Calculated properties

An ordered monolayer of the phosphonic acid C18H39O3P (R-PO(OH)2 → RPO3H* + ½ H2, R = octadecyl) on pristine (110) facet of Cu (areal density 3.72 nm⁻², 1-molecule supercell) was studied in rev-vdW-DF2 (remark: this kind of calculation missed its lab check; such changes were mostly too negative; a thicker slab binds a little more weakly), where its coating-induced work function change equals -0.68 eV.
Within G0W0@ωB97X-D3(BJ)//ωB97X-D3(BJ), gaseous ClO2 (name: chlorine dioxide) (remark: not checked against measurements) is found to have a binding energy of occupied level 7 counted down from the HOMO, degenerate levels counted once of 17.7 eV, a binding energy of occupied level 8 counted down from the HOMO, degenerate levels counted once of 18.2 eV, a binding energy of occupied level 9 counted down from the HOMO, degenerate levels counted once of 18.2 eV, a binding energy of occupied level 10 counted down from the HOMO, degenerate levels counted once of 18.7 eV, a binding energy of occupied level 11 counted down from the HOMO, degenerate levels counted once of 23.2 eV and a binding energy of occupied level 12 counted down from the HOMO, degenerate levels counted once of 24.1 eV.